Calculated properties

Q: What does HSE06 hybrid DFT give for CuV2O6 (space group P-1) (-2.4% biaxial strain in the (001) plane)?
A: The calculated band gap is 3.46 eV.

When NbN0.75 (alloy) is measured, the band gap is 0 eV (metallic, no gap).
Q: What does HSE06 hybrid DFT give for Nb4N3 (space group Cmmm)?
A: The calculated band gap is 0.00 eV.

Q: What does PBE0 give for tetragonal zircon bismuth vanadate (+1.2% (001) biaxial strain)?
A: The calculated band gap is 4.59 eV.

Q: What does DD-r²SCANH give for C28H30O2S2 (space group P-1) (P = 4 GPa)?
A: The calculated band gap is 1.93 eV.